Calculated properties

Within PBEsol on HSE06 geometries, a Si–vacancy defect pair (SiZr–VO) in monoclinic zirconia (charge -1, spin 1/2, on the O site with 3 Zr at a mean 2.09 Å, about C1 symmetry, nucleus: Zr with 6 O at 2.03 to 2.31 Å and 1 Si at 2.77 Å, 2.77 Å from the atom with the most spin) is found to have a quadrupole coupling eQVzz/h of ⁹¹Zr of -31.2 MHz and a net spin on the atom (in its Voronoi cell) of 0.169 electrons. Within r2SCAN, interstitial O near the interface of SiO2 on Si(001) under 1.5% biaxial tension (0.5 Å into the Si from interface 1, bonded to 2 Si at charge 0, Fermi level at the VBM of Si, against O2 molecules) (remark: one site in one model; includes a wider rearrangement of the stack; the defect moves or rebonds away from this site; not checked against measurements) is found to have a formation energy (charge 0) of -4.58 eV. An H atom (of a hydroxyl; nearest O at 0.993 and 1.68 Å; its O has Zn at 2.06 Å (which has 4 O), In at 2.17 Å (6 O), In at 2.36 Å (4 O)) at interstitial H (charge -1; as a hydroxyl; nearest metals In at 2.6 Å, Zn at 2.6 Å, Zn at 2.6 Å, In at 2.7 Å and In at 2.8 Å) in amorphous In-Ga-Zn oxide (In:Ga:Zn = 2:1:2) was studied in r2SCAN (remark: such values missed their lab check, which had only other elements; a learned potential made the glass; it may ionize in a larger cell; metals trap two of the electrons, and in HSE06 such forms are almost never as stable as charge +1), where its quadrupole coupling C_Q of ²H equals 0.209 MHz and its field-gradient asymmetry η equals 0.02. the gas-phase oxidative addition of HI to RuCl₄ to form RuHCl₄I was studied in ωB97X-D3(BJ) (ωB97X-V for some structures) (remark: a ground state's spin is unsure; spin-contaminated; a species has a lower, rearranged form), where its reaction entropy at 298 K and 1 bar equals -124.3 J/(mol K) and its zero-point contribution to the reaction enthalpy equals 7.5 kJ/mol. gaseous Ru(cyclo[C(CH2)CHCHCHCH])(MeCp) was studied in ωB97X-D3(BJ), where its dipole moment equals 0.42 D. Within RPBE, Si GB diffusion in bcc Mo (along the Σ3(112)[1$\bar{1}$0] STGB) (remark: the same calculation in r2SCAN missed its lab check) is found to have a migration barrier of the pair of substitutional Si and a vacancy on Mo sites (along [1-10]) of 1.33 eV, a migration barrier of the pair of substitutional Si and a vacancy on Mo sites (along [11-1]) of 1.25 eV, a migration barrier of the Si interstitial or interstitialcy (along [1-10]) of 1.24 eV and a migration barrier of the Si interstitial or interstitialcy (along [11-1]) of 1.32 eV. An O atom (bonded to 1 In, 1 Ga and 1 Zn at 1.79 to 2.05 Å) in amorphous In-Ga-Zn oxide (In:Ga:Zn = 5:1:6) (defect-free, quenched sample 6) was studied in r2SCAN (remark: such values missed their lab check; a learned potential made the glass), where its quadrupole coupling C_Q of ¹⁷O equals 5.04 MHz and its field-gradient asymmetry η equals 0.43. Within ωB97M-V/C-PCM//B3LYP-D4, the aqueous cleavage of the Hf-O bond of Hf(OH)3-OSi(OH)3 (a cluster model of a silicate of Hf) by acid hydrolysis with H3O⁺ (3 further explicit waters, etchant at 1 mol/L, hydrolysis) (remark: this method missed its lab check; the metal has fewer neighbors than in many solids, so may react far more easily than its film; the metal may hold too few waters; ωB97M-V's barriers on metals are below measured ones; forms with a further bridge, which can be much lower, were left out) is found to have a Gibbs energy barrier at 25 °C (largest rise from the reactants or any minimum reached first) of 59.7 kJ/mol and a log10 of the Eyring rate per bond in s⁻¹ (25 °C, 1 mol/L of etchant) of 2.3. A Be–O defect pair (BeC–OC) in cubic diamond (carbon) (most stable geometry for each charge state) was studied in HSE06, where its transition level above valence band (0/-1) equals 2.32 eV, its pressure coefficient of the transition level's height above the valence band (0/-1) equals 9 meV/GPa and its pressure coefficient of the transition level's depth below the conduction band (0/-1) equals -4 meV/GPa. Scandium replacing silicon at the carbon core of the Lomer edge dislocation in cubic silicon carbide [No. 216] (Burgers vector 1/2⟨110⟩, line along ⟨110⟩, glide plane (001), core structure: 5/7 ring, one defect per 12.3 Å of line) was studied in HSE06 on r2SCAN geometries (remark: the same calculation in r2SCAN missed its lab check in Si; the crystal between the cell's cores is strongly sheared), where its binding energy to the dislocation (positive if they attract, charge -1) equals 2.74 eV. Within PBEsol, a silver adatom on iridium (110) (remark: the same calculation in r2SCAN+rVV10 missed its lab check on metal adatoms) is found to have an adsorption energy from the free atom (negative if bound) of -3.455 eV. a 5-atom Pd cluster on α-cristobalite SiO2(101) with 2.4 OSiMe3 and 2.4 OH per nm² (lowest form found, unreacted with the surface) was studied in r2SCAN+rVV10 (remark: this method missed its lab check; an atom lies within the surface; rests on an intact structure that is metastable against reacting with the surface), where its energy to split into adsorbed clusters of 3 and 2 atoms equals 2.11 eV. Within harmonic transition-state theory on r2SCAN+rVV10//rev-vdW-DF2, the Langmuir–Hinshelwood step Si$_2$H$_6$* + F* → SiH$_3$SiH$_2$* + HF* on the (0001) surface of Ru precovered with 11.8 F per nm² (supercell area of 1.02 nm²) (remark: the same calculation in rev-vdW-DF2 missed its lab check on clean surfaces' barriers; it may split as it lands; only an estimate, as no saddle converged) is found to have a log10 of the forward rate constant in s⁻¹ (200 °C, per site at unit coverages) of 11.8, a log10 of the forward rate constant in s⁻¹ (300 °C, per site at unit coverages) of 12.1 and a log10 of the forward rate constant in s⁻¹ (400 °C, per site at unit coverages) of 12.2. Within r2SCAN molecular dynamics, the recoil ejection of SiH2 from the surface of dimerized Si$_{0.5}$Ge$_{0.5}$(100) (2×1) precovered with one H per dimer atom and loaded with an additional 2.4 HF per nm² (SiH$_2$ recoiling as a unit along the outward normal, bound to the surface by 2 Si–Ge bonds, its Si initially 2.95 Å below the uppermost atom, 1.22 nm² supercell at 0 K) (remark: not checked against measurements; the threshold for a recoil of one of its atoms alone could be quite different) is found to have a threshold recoil energy of 5.08 eV and a ratio of the threshold recoil energy to the frozen-atom removal energy of 1.07. The band of the Ge-Si stretch of SiH3 bonded to Ge (one mode per cell) at the reacting site after the step SiH4(g) → SiH3* + H* (at neighbouring atoms of two dimers in one row (bare Si and bare Ge)) on clean Si(001)-2×1 (2.4 nm² cell) was studied in r2SCAN+rVV10 (remark: the product may have lower forms), where its harmonic wavenumber equals 352 cm-1 and its harmonic wavenumber with D in place of H equals 340 cm-1. gaseous Rh(CO)2 (name: dicarbonylrhodium) was studied in binary-encounter-Bethe (BEB) theory on G0W0 levels//ωB97X-D3(BJ) (remark: not checked against measurements), where its electron-impact ionization rate coefficient (Maxwellian electrons, kT = 2 eV) equals 7.2e-16 m³/s, its electron-impact ionization rate coefficient (Maxwellian electrons, kT = 3 eV) equals 4.3e-15 m³/s, its electron-impact ionization rate coefficient (Maxwellian electrons, kT = 5 eV) equals 2.2e-14 m³/s and its electron-impact ionization rate coefficient (Maxwellian electrons, kT = 10 eV) equals 9.6e-14 m³/s. Within PBEsol ΔSCF on r2SCAN+rVV10 geometries, an N atom (in C8H20HfN2; bonded to 2 C and Hf) of the adsorbed product of the step O-H* + O-Hf(NEt2)3* → (O)2Hf(NEt2)2* + HNEt2 (earlier: Hf(NEt2)4 binds at O-H and loses NEt2 as HNEt2) on hydroxylated monoclinic HfO2(-111), with 2.3 terminal OH and 2.3 bridging OH per nm² (coverage 0.76 per nm²) (remark: not checked against measurements; the product may have lower forms) is found to have a core-level N 1s binding-energy shift (relative to N bonded to 2 C and Hf in gaseous Hf(NEt2)4) of -0.20 eV. polar orthorhombic (Pca21) Hf0.25Zr0.75O2 with Mg on 3.12% of the cation sites and compensating vacancies on 1.56% of the O sites (stress-free, one quasi-random Zr24Hf7MgO63 cell, uniform polarization reversal through the tetragonal structure) was studied in LDA (remark: the same calculation in r2SCAN+rVV10 missed its lab check; real films switch at far lower fields), where its intrinsic coercive field from the path's steepest slope (forward) equals 9.6 MV/cm and its intrinsic coercive field from the path's steepest slope (backward) equals 7.8 MV/cm. Within r2SCAN, an O atom (bonded to 2 In and 1 Ga; 3.39 Å from the defect) at an O vacancy holding one H (charge +1; as H on metal; the missing O was bonded to 3 In and 1 Ga; nearest metals In at 2.0 Å, In at 2.1 Å, Ga at 2.4 Å, In at 2.6 Å and In at 3.8 Å) in a-In-Ga-O (cation ratio In:Ga = 1:1) (remark: not checked against measurements; a learned potential made the glass; without the cell's charged background, about 0.2 eV higher per unit of positive charge; with the core hole its sign may differ) is found to have an initial-state O 1s binding-energy shift (relative to its element's mean in the defect-free film) of -0.24 eV and an initial-state O 1s binding-energy shift (relative to the same atom without the defect) of -0.07 eV. Within r2SCAN, an interstitial Nb impurity in hydrogenated silicon nitride dielectric (amorphous SiN:H, [H] = 20 at.%) (defect charge +1, energetically preferred site of each cell, arithmetic mean over cells) (remark: the glass is a bond-switching model) is found to have a Bader charge of Nb of 2.00 e and a net spin moment of 0.5 μB. a single Au adatom on bare CoSi2(111), ending in a Si-Co-Si trilayer was studied in r2SCAN+rVV10, where its distance to the nearest Co atom (at the easiest hop's saddle) equals 2.43 Å, its height above the clean surface's outermost atom (at the easiest hop's saddle) equals 1.61 Å, its Bader charge (at the easiest hop's saddle) equals -0.27 e and its magnitude of its Hirshfeld spin moment (at the easiest hop's saddle) equals 0.00 μB. Within HISS + transition-state theory with a kT/h prefactor, regular Al-O bond near the a-Al$_2$O$_3$/a-Si$_3$N$_4$ interface (1.1 Å into the amorphous Al2O3 from interface 1, total charge 0, reaction: Al-O + H2 → Al-H + H-O) (remark: one path at one site in one model; not checked against measurements) is found to have a log10 of the zero-point-corrected forward rate per second (at 125 °C) of -7.1, a log10 of the zero-point-corrected forward rate per second (at 400 °C) of 1.3, a log10 of the zero-point-corrected reverse rate per second (at 125 °C) of 6.2 and a log10 of the zero-point-corrected reverse rate per second (at 400 °C) of 9.2. The band of the Hf-N stretch of N bonded to two C and Hf (mixed with the rock of CH3 bonded to N; one mode per cell) at the reacting site after the step Hf(NMe2)4 → Hf(NMe2)3* + NMe2* on GaN(10$\bar{1}$0), clean surface (1.0 nm² surface cell) was studied in PBEsol (remark: the product may have lower forms), where its harmonic wavenumber equals 494 cm-1. Within HSE06, a Hf–vacancy defect pair (HfGe–VO) in quartz-type germanium dioxide (most stable geometry for each charge state) (remark: the pair may not be bound; its two charges lie on unlike sites or axes; not checked against measurements) is found to have a transition level above the valence band top at a hydrostatic volume change of -1.5% (+2/0) of 3.318 eV, a transition level above the valence band top at a hydrostatic volume change of +1.5% (+2/0) of 3.304 eV, a transition level above the valence band top at -2% biaxial strain in the (001) plane (+2/0) of 3.334 eV, a transition level above the valence band top at +2% biaxial strain in the (001) plane (+2/0) of 3.254 eV, a transition level above the valence band top at -1% strain under uniaxial stress along [100] in the most favourable orientation (+2/0) of 3.310 eV and a transition level above the valence band top at +1% strain under uniaxial stress along [100] in the most favourable orientation (+2/0) of 3.292 eV. A Ti atom (in Cl3Ti; bonded to 3 Cl, and to 3 O of the surface) of reacted TiCl4 (split into Cl3Ti (on In and O) and Cl (on In)) on clean In$_2$O$_3$(111) (bixbyite, space group Ia-3) (coverage 0.56 × 10¹⁴ cm⁻²) was studied in PBEsol ΔSCF on r2SCAN+rVV10 geometries (remark: not checked against measurements; other products may be lower; less sure, as electrons probably drifted into a level that the hole pulls down; less sure for a transition metal in a compound), where its core-level Ti 2p3/2 binding-energy shift (relative to Ti bonded to 4 Cl in gaseous TiCl4) equals -1.93 eV. the reaction Zr(CH3O)(MeCp)(CH3)* → Zr(MeCp)(CH3)* + CH3O* on Al-terminated D023-ZrAl3(110) was studied in rev-vdW-DF2, where its Zr-O distance in the transition state (breaking bond) equals 3.20 Å, its magnitude of the transition state's imaginary frequency (rigid slab) equals 146 cm-1, its net Bader charge on the adsorbate in the transition state equals -0.78 e and its zero-point correction to the forward barrier equals -0.04 eV. Within HSE06 ΔSCF on r2SCAN+rVV10 geometries, a C atom (in C5H5Mg; bonded to H, 2 C and Mg; one of 2 alike) of reacted MgCp2 (split into C5H5Mg (on N and Si) and C5H5 (on Si)) on beta-Si$_3$N$_4$ (0001) (clean surface) (coverage 0.67 × 10¹⁴ cm⁻²) (remark: not checked against measurements; the surface is metastable, as it has a lower form; other products may be lower) is found to have a core-level C 1s binding-energy shift (relative to C bonded to H, 2 C and Mg in gaseous MgCp2) of 0.29 eV. An O atom (bonded to 4 Zn; 3.97 Å from the defect) at interstitial H (charge +1; as a hydroxyl; nearest metals Zn at 2.4 Å, Zn at 2.4 Å, Zn at 2.6 Å, Zn at 2.6 Å and In at 2.7 Å) in amorphous In-Zn oxide (In:Zn = 1:5) was studied in r2SCAN (remark: such values missed their lab check; a learned potential made the glass), where its quadrupole coupling C_Q of ¹⁷O equals 1.52 MHz and its field-gradient asymmetry η equals 0.33. the elementary step Al(CH$_3$)$_2$Cl$_2$(ads) + Cu(ads) → Al(CH$_3$)Cl$_2$(ads) + Cu(CH$_3$)(ads) on θ-CuAl$_2$(101) (Al/Cu termination) was studied in optB88-vdW//rev-vdW-DF2 (remark: the same calculation in rev-vdW-DF2 missed its lab check; a lower path, on which other bonds change too, may exist), where its activation barrier from the separately adsorbed reactants equals 1.13 eV. Within HSE06 on r2SCAN geometries, InAlP$_2$ in space group P-4m2 doped to 6.8×10²⁰ cm⁻³ with C on the P sublattice (3.12% of sites) (ordered-alloy model without spin-orbit coupling, periodic arrangement of neutral dopant atoms, undoped bulk r2SCAN cell dimensions) (remark: not checked against measurements) is found to have a Fermi level below the valence band edge (undoped host with as many holes in rigid bands) of 0.219 eV and a density of states at the Fermi level (undoped host with as many holes in rigid bands) of 6.5e+21 per eV per cm³. interstitial Sb in amorphous Cu$_{50}$Ta$_{50}$ (initially placed in the largest voids and relaxed, averaged over sites) was studied in r2SCAN (remark: this method missed its lab check; a learned potential made the glass; single hops understate the barrier to diffusion), where its barrier of the easiest single hop equals 1.13 eV. Within r2SCAN ΔSCF on HSE06 geometries, an N atom (bonded to 1 H at 1.01 Å and 3 Ga at 1.94 to 2.02 Å; bonded to the added H; 1.5 Å into the GaN from the interface at the Ga face (0001) of GaN) at interstitial H (charge +1; 1.3 Å into the GaN from the interface at the Ga face (0001) of GaN) in a stack of GaN(0001) with an overlayer of Al$_2$O$_3$ (remark: atoms' shifts narrowly missed their lab check; one small model of the interface; the glass has partly ordered) is found to have a core-level N 1s binding-energy shift (relative to the mean line inside the GaN without the defect) of 1.35 eV.